Calculated properties

crystal	space group	theory	result
PdPtSe$_{2}$	P4$_{2}$/m, no. 84	r2SCAN	theoretical density 9.57 g cm⁻³; ΔE vs. competing phases 9 meV atom⁻¹; cohesive energy 4.09 eV atom⁻¹
NaBaAgSiO$_{4}$	P2$_{1}$2$_{1}$2$_{1}$, no. 19	r2SCAN	average volume per atom 15.8 A^3/atom
Al4Ge3O12	C2/m	r2SCAN	magnetic moment 0.00 μB/atom
MgCdZnAs2	P21/m	r2SCAN	average volume per atom 20.7 A^3/atom